DFT results

Calculations on a (010) slab of AsBa2SbZn [P2_1/m] (11.5 Å thick film) with r²SCAN yield a conduction band minimum below the vacuum level of 2.69 eV.

Calculations on a (001) slab of ordered K0.5Li0.5CuBr2 [I222] (8.3 Å thick film) with HSE06 yield a conduction band minimum below the vacuum level of 2.59 eV.

Calculations on a (010) slab of BeTe2Zn [Cm] (10.3 Å thick film) with HSE06 yield a conduction band minimum below the vacuum level of 3.24 eV.

With r2SCAN+D3(BJ), we obtain for a sheet of In3GaSe2S2 [Pm] (2 layers) (remark: doubtful) a conduction band minimum below the vacuum level of 4.62 eV.